Relaxed structures from a DFT study of As on Al's site near the interface of Al2O3 on cation-terminated In0.5Ga0.5As(001)

They can include metastable forms and reference structures, such as a clean host or a free molecule. Learned potentials proposed many of the starting structures, and made any amorphous part.

A periodic cell (Al57As49Ga28H2In28O98), relaxed in r2SCAN:
262
Lattice="11.849 0 0 0 11.7451 0 0.4268 0.5867 31.418" pbc="T T T"
In 6.537 5.632 0.006
In 0.492 0.102 0.066
Ga 9.1 3.136 0.089
O 7.912 10.604 0.137
Ga 2.674 3.32 0.246
In 11.451 6.595 0.274
In 6.156 0.053 0.466
Ga 2.931 9.149 0.853
Ga 8.998 9.273 0.853
As 4.402 4.745 1.516
As 7.667 1.812 1.659
As 10.269 4.706 1.658
As 7.55 7.467 1.741
As 1.704 1.666 1.827
As 1.566 7.459 1.836
As 10.574 10.776 1.889
As 4.44 10.617 2.003
In 0.066 3.214 3.12
In 5.943 3.27 3.078
Ga 9.044 0.365 3.225
Ga 3.127 6.079 3.196
Ga 8.901 6.073 3.241
In 6.021 8.958 3.287
In 0.105 9.111 3.322
Ga 3.029 0.342 3.395
As 1.71 4.628 4.635
As 7.66 10.537 4.624
As 4.485 1.794 4.718
As 10.332 1.835 4.718
As 7.542 4.628 4.695
As 4.359 7.588 4.738
As 10.317 7.567 4.676
As 1.71 10.544 4.798
In 6.06 0.241 6.134
In 0.116 6.12 6.119
Ga 8.98 9.069 6.134
In 11.911 0.306 6.169
Ga 3.06 3.211 6.16
Ga 8.943 3.225 6.186
In 6 6.132 6.179
Ga 3.051 9.077 6.233
As 7.613 1.723 7.646
As 1.692 1.752 7.635
As 4.404 4.665 7.646
As 10.345 4.68 7.62
As 1.672 7.592 7.645
As 7.607 7.625 7.625
As 10.327 10.54 7.616
As 4.444 10.554 7.641
Ga 3.056 0.272 9.09
Ga 8.979 0.254 9.101
In 6.011 3.199 9.109
In 11.927 3.204 9.111
Ga 3.044 6.13 9.097
Ga 8.989 6.154 9.076
In 6.012 9.076 9.124
In 11.911 9.069 9.096
As 1.666 10.55 10.542
As 4.411 1.735 10.574
As 10.344 1.714 10.58
As 1.665 4.701 10.57
As 7.626 4.692 10.551
As 4.418 7.569 10.57
As 10.345 7.582 10.583
As 7.619 10.54 10.582
In 6.052 0.305 12.043
Ga 3.031 3.225 11.997
Ga 8.987 3.224 12.015
Ga 3.005 9.038 11.968
Ga 8.964 9.038 12.029
In 11.936 0.245 12.07
In 6.049 6.143 12.069
In 11.944 6.141 12.102
As 4.403 10.489 13.358
As 1.654 1.812 13.479
As 7.635 1.81 13.511
As 4.416 4.656 13.481
As 10.312 10.482 13.497
As 10.358 4.634 13.552
As 7.651 7.589 13.572
As 1.673 7.651 13.565
Ga 3.067 11.997 14.729
Ga 3.07 6.122 14.937
In 6.003 9.143 14.912
Ga 8.985 12.013 14.91
In 5.976 3.215 15.015
In 11.922 3.195 15.109
Ga 9.004 6.062 15.054
In 11.799 8.999 15.072
As 1.609 10.7 16.208
As 4.476 1.486 16.301
As 7.449 10.77 16.337
As 4.523 7.559 16.4
As 10.364 1.562 16.51
As 7.645 4.57 16.541
As 1.76 4.713 16.463
As 10.339 7.455 16.681
Ga 2.898 9.04 17.397
Ga 3.028 2.896 17.599
Ga 8.745 9.133 17.571
In 6.454 6.486 17.851
In 0.437 0.47 18.037
Ga 8.876 2.828 18.003
O 1.541 7.959 18.133
In 0.425 6.193 18.233
In 6.017 0.481 18.276
O 1.565 2.165 18.553
O 7.394 8.201 18.559
O 7.826 1.533 18.929
O 4.284 3.261 18.931
H 9.655 3.715 19.011
O 2.792 9.999 19.068
O 8.822 10.265 19.127
O 3.479 6.029 19.477
O 5.698 10.393 19.531
O 4.209 0.731 19.586
Al 1.356 8.932 19.574
O 0.713 4.683 19.727
Al 4.555 4.734 19.767
O 6.163 5.495 19.766
O 11.529 9.382 19.788
Al 7.237 9.533 19.797
Al 1.129 3.005 20.041
O 11.723 11.826 19.996
Al 10.263 10.724 20.136
Al 4.004 10.812 20.1
O 11.842 7.04 20.471
Al 4.31 2.209 20.604
Al 8.025 1.505 20.752
O 11.464 2.577 20.823
O 6.242 2.179 20.894
O 2.327 8.301 20.927
Al 3.08 6.761 20.956
O 9.624 0.593 21.131
O 2.565 2.95 21.077
Al 0.429 5.553 21.224
As 6.223 6.724 21.267
Al 11.058 8.427 21.343
O 4.713 3.989 21.394
O 7.285 8.957 21.384
O 8.533 3.151 21.5
O 9.795 9.739 21.528
Al 11.461 0.928 21.661
O 3.214 10.617 21.768
Al 10.277 3.334 21.947
Al 6.671 3.664 21.883
O 7.396 11.98 21.94
O 2.106 5.642 21.954
O 4.542 6.79 21.973
O 4.299 1.177 22.198
O 10.919 4.976 22.208
O 1.29 0.964 22.402
Al 3.061 4.083 22.437
O 6.841 5.437 22.397
O 9.911 7.489 22.433
Al 2.224 9.241 22.437
Al 8.565 8.752 22.526
O 0.42 9.095 22.52
Al 5.991 1.079 22.613
Al 9.051 11.544 22.807
Al 2.874 12.061 22.861
O 10.932 11.548 23.098
O 11.046 2.383 23.246
O 6.49 2.717 23.364
Al 10.252 6.118 23.471
O 1.631 3.774 23.625
O 2.947 8.1 23.615
O 4.164 4.737 23.735
Al 1.082 2.088 23.805
O 7.685 7.761 23.828
O 8.662 10.073 23.773
Al 11.864 10.274 23.805
O 8.867 1.243 23.933
Al 3.823 6.539 23.898
O 1.883 10.375 24.043
Al 7.203 6.106 24.101
O 8.924 5.255 24.226
O 6.196 0.48 24.389
O 2.82 1.281 24.387
O 11.758 6.393 24.415
Al 7.353 1.806 24.589
Al 1.177 5.137 24.728
O 5.374 6.892 24.659
Al 10.346 1.707 24.883
Al 2.459 9.004 25.071
Al 8.232 8.985 25.114
O 12.122 1.504 25.249
Al 5.088 4.479 25.219
O 6.807 4.795 25.237
O 2.627 5.982 25.249
O 11.094 9.583 25.229
O 6.416 9.579 25.406
O 9.529 7.603 25.56
Al 8.557 4.177 25.681
Al 11.447 7.798 25.695
O 10.259 3.396 25.769
Al 3.713 1.403 25.906
Al 5.457 8.197 25.875
Al 6.126 11.248 25.866
O 4.686 2.931 25.989
O 7.85 2.55 26.058
O 1.301 8.332 26.189
O 3.781 8.76 26.19
O 9.779 0.522 26.262
O 1.061 4.321 26.308
O 4.605 11.766 26.57
O 8.639 9.721 26.721
Al 10.327 10.528 26.688
Al 0.765 1.07 26.847
O 4.565 5.315 26.833
Al 2.651 5.105 27.01
O 11.189 6.579 27.042
Al 9.423 6.668 27.049
O 2.425 1.473 27.15
Al 11.437 3.682 27.086
O 6.619 7.467 27.05
O 12.126 11.194 27.059
O 8.744 5.067 27.237
O 6.978 12.076 27.219
Al 8.493 1.3 27.358
Al 2.639 8.097 27.569
Al 4.887 3.644 27.744
O 11.574 2.087 27.874
O 1.957 6.458 27.971
Al 7.672 8.841 28.041
Al 5.635 6.319 28.076
O 3.137 3.81 28.2
O 10.863 9.455 28.206
O 6.292 4.61 28.449
Al 12.148 6.214 28.444
O 4.208 7.54 28.363
O 6.088 9.692 28.438
Al 5.447 12.101 28.373
O 4.943 2.087 28.505
O 8.829 2.683 28.525
O 8.904 7.469 28.467
Al 0.402 10.419 28.609
Al 8.042 4.232 28.703
O 11.774 4.506 28.687
O 1.999 9.524 28.666
Al 3.111 1.948 28.779
O 9.266 12.064 28.819
Al 10.594 1.411 29.231
O 3.743 11.896 29.169
Al 5.218 8.54 29.413
Al 10.031 8.482 29.46
O 8.474 9.506 29.528
O 6.213 7.092 29.716
O 11.476 7.194 29.677
O 11.786 11.774 29.715
Al 3.053 10.457 29.76
Al 8.114 11.165 29.793
O 6.547 12.01 29.843
O 1.742 2.139 29.925
Al 0.653 3.542 30.022
O 8.34 4.753 30.424
O 10.908 2.681 30.568
O 4.196 9.345 30.573
H 4.137 3.267 30.686
O 1.502 4.661 31.069
O 10.483 8.806 31.187
O 2.154 10.755 31.242

A periodic cell (Al57As49Ga28H2In28O98), relaxed in r2SCAN:
262
Lattice="11.849 0 0 0 11.7451 0 0.4268 0.5867 31.418" pbc="T T T"
In 6.556 5.621 0.034
In 0.461 0.118 0.063
Ga 9.124 3.136 0.12
O 7.869 10.6 0.131
Ga 2.672 3.276 0.241
In 11.43 6.64 0.293
In 6.138 0.086 0.452
Ga 2.924 9.201 0.867
Ga 8.978 9.295 0.853
As 4.395 4.735 1.505
As 7.663 1.821 1.668
As 10.282 4.725 1.673
As 1.684 1.662 1.844
As 1.569 7.487 1.83
As 7.554 7.474 1.753
As 10.556 10.79 1.893
As 4.443 10.653 2.018
In 0.071 3.232 3.129
In 5.937 3.279 3.078
Ga 9.035 0.378 3.232
Ga 3.126 6.089 3.177
Ga 8.904 6.084 3.25
In 6.019 8.975 3.28
In 0.098 9.127 3.318
Ga 3.022 0.36 3.407
As 1.714 4.65 4.635
As 7.654 10.55 4.628
As 4.481 1.812 4.724
As 10.326 1.854 4.717
As 7.537 4.638 4.694
As 4.352 7.602 4.723
As 10.317 7.583 4.679
As 1.702 10.556 4.798
In 6.055 0.256 6.132
In 0.117 6.137 6.115
Ga 8.978 9.085 6.13
In 11.906 0.324 6.16
Ga 3.06 3.233 6.158
Ga 8.938 3.239 6.183
In 5.993 6.15 6.162
Ga 3.046 9.087 6.223
As 7.61 1.738 7.642
As 1.689 1.768 7.623
As 4.404 4.69 7.64
As 10.341 4.697 7.612
As 1.67 7.609 7.642
As 7.6 7.637 7.611
As 4.437 10.566 7.633
As 10.325 10.558 7.608
Ga 3.051 0.288 9.075
Ga 8.979 0.27 9.091
In 6.011 3.222 9.095
In 11.925 3.22 9.093
Ga 3.042 6.149 9.089
Ga 8.98 6.171 9.061
In 6.008 9.088 9.106
In 11.911 9.092 9.084
As 4.406 1.757 10.55
As 7.626 4.709 10.544
As 1.661 10.572 10.535
As 10.349 1.727 10.566
As 1.661 4.715 10.552
As 4.416 7.59 10.561
As 10.335 7.606 10.561
As 7.617 10.55 10.561
In 6.05 0.322 12.002
Ga 3.026 3.239 11.976
Ga 8.996 3.237 11.996
Ga 3.004 9.061 11.953
Ga 8.963 9.059 12.012
In 11.938 0.27 12.069
In 6.04 6.156 12.055
In 11.929 6.159 12.063
As 4.387 10.542 13.334
As 1.659 1.837 13.474
As 7.639 1.812 13.473
As 10.371 4.644 13.53
As 4.409 4.662 13.461
As 1.655 7.664 13.524
As 10.308 10.503 13.49
As 7.651 7.604 13.551
Ga 3.079 0.302 14.747
In 6.005 9.193 14.845
Ga 8.997 0.308 14.897
Ga 3.022 6.114 14.889
In 5.969 3.193 14.968
Ga 9.008 6.063 15.018
In 11.81 9.017 15.046
In 11.958 3.245 15.107
As 1.6 10.732 16.195
As 4.511 1.496 16.329
As 4.455 7.624 16.269
As 7.467 10.771 16.32
As 10.384 1.61 16.492
As 7.639 4.544 16.473
As 1.784 4.74 16.501
As 10.364 7.444 16.629
Ga 2.886 9.073 17.377
Ga 8.756 9.095 17.487
In 6.32 6.463 17.615
Ga 3.128 2.96 17.652
In 0.446 0.52 18.021
Ga 8.881 2.833 17.991
O 1.522 8.01 18.125
In 6.092 0.416 18.286
In 0.41 6.223 18.264
O 7.376 8.098 18.365
O 1.679 2.134 18.58
O 7.894 1.48 18.909
O 4.417 3.334 18.965
H 9.608 3.761 19.003
O 2.847 10.019 19.063
O 8.769 10.105 19.135
O 3.605 6.027 19.352
Al 1.368 9.024 19.546
O 4.356 0.672 19.59
O 0.722 4.622 19.687
O 6.367 5.671 19.658
Al 7.23 9.243 19.731
O 5.763 10.21 19.709
Al 4.751 4.845 19.827
O 11.521 9.333 19.825
O 11.708 11.753 19.945
Al 1.205 2.978 20.055
Al 10.226 10.632 20.13
Al 4.076 10.754 20.151
O 11.687 6.921 20.399
Al 4.411 2.222 20.579
Al 8.065 1.429 20.734
As 7.727 6.252 20.711
O 11.524 2.5 20.802
Al 3.175 6.822 20.815
O 6.32 2.109 20.879
O 2.217 8.274 20.885
O 9.636 0.479 21.107
O 2.664 2.958 21.075
O 7.435 8.054 21.11
Al 0.452 5.51 21.179
Al 11.052 8.327 21.329
O 4.889 3.981 21.369
O 9.661 9.548 21.447
O 8.605 3.071 21.465
Al 11.49 0.842 21.63
O 2.139 5.648 21.786
O 4.581 7.037 21.758
O 3.216 10.566 21.786
Al 10.34 3.268 21.924
Al 6.714 3.604 21.885
O 7.416 11.874 21.918
O 4.347 1.13 22.161
O 10.981 4.9 22.219
O 7.094 5.421 22.202
O 1.31 0.921 22.378
Al 3.062 4.164 22.402
Al 2.199 9.172 22.436
O 9.953 7.366 22.498
Al 8.594 8.567 22.547
O 0.38 9.007 22.529
Al 6.033 1.021 22.596
Al 9.048 11.488 22.818
Al 2.911 12.053 22.835
O 10.93 11.427 23.028
O 11.061 2.306 23.229
O 6.555 2.648 23.333
Al 4.163 6.75 23.393
Al 10.34 5.994 23.533
O 1.665 3.762 23.61
O 4.178 4.94 23.557
O 2.931 8.039 23.627
O 8.618 9.971 23.703
Al 1.108 2.059 23.79
O 7.649 7.707 23.824
Al 11.867 10.198 23.817
O 8.88 1.176 23.942
Al 7.245 6.021 24.001
O 1.854 10.287 24.056
O 8.932 5.191 24.227
O 2.829 1.277 24.357
O 6.224 12.167 24.359
O 11.834 6.306 24.477
Al 7.359 1.76 24.594
O 5.325 6.871 24.702
Al 1.283 5.052 24.829
Al 10.349 1.696 24.896
Al 2.46 8.923 25.088
Al 8.204 8.936 25.115
O 12.126 1.475 25.234
O 6.694 4.811 25.162
O 11.086 9.536 25.247
Al 4.806 4.882 25.261
O 6.385 9.542 25.409
O 2.79 5.662 25.466
O 9.519 7.552 25.545
Al 8.455 4.16 25.684
Al 11.45 7.741 25.719
O 10.194 3.353 25.775
Al 3.708 1.522 25.887
O 4.535 3.144 25.948
Al 5.423 8.168 25.931
Al 6.097 11.227 25.853
O 7.791 2.526 26.07
O 1.305 8.241 26.205
O 3.762 8.749 26.24
O 9.772 0.497 26.263
O 0.982 4.258 26.394
O 4.602 11.848 26.521
O 8.632 9.689 26.702
Al 10.326 10.504 26.694
Al 0.762 1.074 26.85
O 4.602 5.412 27.042
O 2.416 1.512 27.138
Al 11.342 3.659 27.124
Al 9.392 6.648 27.054
O 11.155 6.558 27.078
O 6.599 7.479 27.107
O 12.124 11.19 27.067
O 8.707 5.046 27.233
Al 2.611 5.054 27.158
O 6.98 12.037 27.201
Al 8.484 1.276 27.357
Al 2.63 8.072 27.631
Al 4.912 3.694 27.727
O 11.545 2.062 27.884
Al 7.659 8.838 28.044
O 1.922 6.443 28.076
Al 5.65 6.344 28.194
O 10.852 9.448 28.211
O 3.156 3.801 28.303
Al 5.445 12.12 28.34
O 4.958 2.1 28.421
O 8.865 2.672 28.522
O 6.324 4.608 28.544
Al 12.099 6.19 28.489
O 8.886 7.462 28.47
O 4.19 7.592 28.46
O 6.091 9.726 28.454
Al 12.232 10.423 28.624
Al 8.059 4.217 28.734
O 11.702 4.487 28.737
O 1.98 9.533 28.694
Al 3.121 1.96 28.77
O 9.235 12.047 28.818
O 3.746 11.916 29.146
Al 10.556 1.403 29.238
Al 10.013 8.478 29.466
Al 5.224 8.595 29.46
O 8.461 9.501 29.529
O 11.423 7.183 29.706
O 11.746 11.764 29.73
O 6.225 7.146 29.783
Al 3.046 10.49 29.763
Al 8.074 11.156 29.786
O 6.532 12.048 29.829
O 1.732 2.114 29.921
Al 0.641 3.516 30.032
O 8.378 4.751 30.448
O 10.903 2.649 30.6
O 4.21 9.421 30.606
H 4.155 3.178 30.731
O 1.506 4.623 31.075
O 10.473 8.838 31.189
O 2.151 10.796 31.247

A periodic cell (Al57As49Ga28H2In28O98, charge +2), relaxed in r2SCAN:
262
Lattice="11.849 0 0 0 11.7451 0 0.4268 0.5867 31.418" pbc="T T T"
In 6.525 5.653 0.022
In 0.504 0.079 0.114
Ga 9.082 3.133 0.099
O 7.927 10.627 0.163
Ga 2.69 3.314 0.266
In 11.419 6.625 0.305
In 6.145 0.054 0.486
Ga 2.935 9.132 0.868
Ga 8.998 9.289 0.894
As 4.399 4.752 1.517
As 7.657 1.816 1.665
As 10.26 4.705 1.658
As 1.709 1.67 1.844
As 1.558 7.455 1.845
As 7.547 7.477 1.752
As 10.579 10.784 1.919
As 4.432 10.613 2.01
In 0.061 3.221 3.122
In 5.938 3.277 3.082
Ga 9.039 0.38 3.236
Ga 3.118 6.076 3.203
Ga 8.895 6.072 3.245
In 6.017 8.964 3.298
In 0.112 9.11 3.341
Ga 3.029 0.342 3.406
As 1.704 4.63 4.638
As 7.657 10.546 4.625
As 4.483 1.801 4.718
As 10.327 1.85 4.721
As 7.535 4.633 4.697
As 4.349 7.592 4.736
As 10.311 7.569 4.676
As 1.709 10.55 4.807
In 6.058 0.251 6.131
In 0.112 6.127 6.115
Ga 8.977 9.077 6.127
In 11.905 0.316 6.162
Ga 3.057 3.215 6.156
Ga 8.938 3.237 6.185
In 5.992 6.141 6.17
Ga 3.049 9.081 6.234
As 7.609 1.734 7.643
As 1.687 1.758 7.627
As 4.397 4.678 7.638
As 10.338 4.693 7.617
As 1.667 7.6 7.643
As 7.6 7.634 7.613
As 4.44 10.565 7.637
As 10.321 10.551 7.607
Ga 3.05 0.282 9.074
Ga 8.976 0.264 9.086
In 6.007 3.216 9.09
In 11.924 3.215 9.09
Ga 3.039 6.138 9.084
Ga 8.979 6.17 9.059
In 6.01 9.086 9.103
In 11.906 9.084 9.078
As 7.621 4.708 10.541
As 1.656 10.563 10.533
As 10.342 1.727 10.566
As 4.402 1.754 10.553
As 1.657 4.709 10.557
As 4.416 7.584 10.555
As 10.332 7.604 10.567
As 7.615 10.547 10.567
Ga 3.001 9.049 11.936
In 6.048 0.325 11.997
Ga 3.023 3.234 11.972
Ga 8.99 3.24 11.984
In 6.041 6.157 12.045
Ga 8.961 9.059 12.01
In 11.932 0.265 12.051
In 11.928 6.157 12.059
As 4.381 10.534 13.322
As 1.649 1.83 13.472
As 7.633 1.824 13.475
As 10.36 4.647 13.535
As 4.404 4.669 13.461
As 1.662 7.656 13.527
As 10.303 10.506 13.492
As 7.65 7.599 13.561
Ga 3.055 0.275 14.721
In 5.986 9.18 14.828
Ga 8.993 0.32 14.878
Ga 3.027 6.114 14.891
In 5.968 3.214 14.957
Ga 9.018 6.075 15.023
In 11.816 9.016 15.023
In 11.938 3.231 15.088
As 1.595 10.722 16.206
As 4.486 1.504 16.29
As 4.454 7.62 16.298
As 7.457 10.772 16.293
As 10.369 1.61 16.498
As 7.648 4.533 16.51
As 1.772 4.723 16.497
As 10.392 7.446 16.639
Ga 2.88 9.076 17.392
Ga 8.793 9.121 17.434
Ga 3.078 2.92 17.614
In 6.404 6.519 17.578
In 0.432 0.522 18.004
Ga 8.895 2.845 18.006
In 6.082 0.47 18.192
O 1.559 7.977 18.175
In 0.438 6.201 18.27
O 7.416 8.14 18.357
O 1.674 2.122 18.622
O 7.841 1.534 18.928
O 4.389 3.275 18.964
H 9.633 3.736 19.045
O 2.834 10.019 19.09
O 8.784 10.175 19.082
O 3.593 6.058 19.462
O 4.402 0.646 19.605
Al 1.384 8.991 19.583
Al 7.268 9.324 19.659
O 0.82 4.657 19.772
Al 4.663 4.776 19.762
O 6.274 5.792 19.8
O 11.538 9.357 19.846
O 5.739 10.133 19.76
O 11.675 11.786 19.94
Al 1.214 2.982 20.086
Al 10.221 10.659 20.107
Al 4.085 10.735 20.152
O 11.808 6.965 20.464
Al 4.396 2.18 20.571
Al 8.024 1.48 20.736
O 11.513 2.534 20.82
O 6.275 2.209 20.913
Al 3.178 6.829 20.917
O 2.308 8.303 20.944
O 9.594 0.519 21.101
O 2.696 2.979 21.099
O 7.331 8.083 21.125
Al 0.511 5.537 21.25
As 6.306 6.706 21.257
Al 11.05 8.346 21.32
O 4.869 4.146 21.412
O 9.59 9.526 21.369
O 8.566 3.136 21.517
Al 11.473 0.861 21.602
O 4.777 7.19 21.736
O 3.226 10.596 21.807
Al 10.331 3.302 21.941
Al 6.736 3.658 21.908
O 2.234 5.694 21.935
O 7.374 11.955 21.938
O 4.323 1.188 22.182
O 10.994 4.93 22.235
O 1.294 0.956 22.367
O 6.961 5.563 22.361
Al 3.112 4.138 22.453
O 9.965 7.412 22.493
O 0.373 9.049 22.518
Al 2.191 9.225 22.467
Al 5.998 1.08 22.639
Al 8.633 8.598 22.568
Al 9.023 11.554 22.808
Al 2.89 12.079 22.831
O 10.907 11.451 22.983
O 11.049 2.35 23.257
O 6.507 2.734 23.385
Al 10.288 6.029 23.506
O 1.649 3.78 23.618
O 2.916 8.061 23.645
O 8.637 10.021 23.685
Al 1.076 2.071 23.793
O 4.178 4.841 23.756
O 7.647 7.779 23.814
Al 11.827 10.233 23.804
O 8.875 1.221 23.936
O 1.828 10.339 24.042
O 8.896 5.252 24.24
Al 7.183 6.149 24.192
Al 3.729 6.561 24.182
O 6.208 0.48 24.388
O 2.815 1.265 24.369
O 11.753 6.343 24.468
Al 7.367 1.797 24.607
O 5.361 6.959 24.687
Al 1.137 5.071 24.797
Al 10.341 1.718 24.919
Al 2.413 9.018 25.101
Al 8.219 9.009 25.128
O 12.118 1.46 25.235
Al 5.08 4.429 25.247
O 6.781 4.794 25.236
O 11.05 9.571 25.231
O 2.554 5.947 25.365
O 6.415 9.594 25.395
O 9.483 7.597 25.573
Al 8.553 4.175 25.71
Al 11.414 7.784 25.728
O 10.263 3.406 25.779
Al 3.688 1.372 25.914
Al 5.446 8.247 25.944
Al 6.121 11.258 25.88
O 4.667 2.894 25.984
O 7.855 2.555 26.055
O 1.266 8.317 26.206
O 3.744 8.75 26.192
O 9.765 0.526 26.269
O 1.045 4.248 26.358
O 4.585 11.736 26.552
O 8.624 9.742 26.719
Al 10.316 10.534 26.717
O 4.543 5.282 26.827
Al 0.75 1.052 26.853
O 6.628 7.452 27.04
Al 11.404 3.66 27.145
Al 2.616 5.065 27.093
O 11.155 6.567 27.068
Al 9.389 6.674 27.078
O 12.114 11.173 27.068
O 2.409 1.457 27.153
O 8.71 5.075 27.25
O 6.967 12.086 27.221
Al 8.485 1.307 27.395
Al 2.607 8.072 27.597
Al 4.874 3.618 27.771
O 11.546 2.052 27.88
O 1.92 6.439 28.017
Al 5.632 6.307 28.079
Al 7.658 8.854 28.054
O 3.134 3.781 28.238
O 10.839 9.447 28.21
O 4.202 7.518 28.335
O 6.04 9.673 28.378
Al 5.443 12.07 28.396
O 4.93 2.053 28.5
O 8.761 2.698 28.521
O 6.263 4.604 28.455
Al 12.104 6.204 28.489
O 8.877 7.486 28.485
Al 0.394 10.389 28.622
Al 8.009 4.241 28.732
O 11.751 4.49 28.724
O 1.987 9.497 28.675
Al 3.097 1.911 28.802
O 9.277 12.076 28.837
O 3.73 11.866 29.163
Al 10.65 1.351 29.281
Al 5.201 8.528 29.403
Al 10.005 8.492 29.486
O 8.443 9.528 29.529
O 6.209 7.094 29.702
O 11.432 7.198 29.701
O 11.804 11.729 29.74
Al 3.039 10.436 29.776
Al 8.131 11.187 29.832
O 1.714 2.106 29.924
O 6.542 11.98 29.853
Al 0.647 3.523 30.066
O 8.324 4.766 30.436
O 10.9 2.656 30.58
O 4.189 9.323 30.568
H 4.128 3.226 30.699
O 1.516 4.643 31.079
O 10.469 8.839 31.195
O 2.154 10.735 31.256
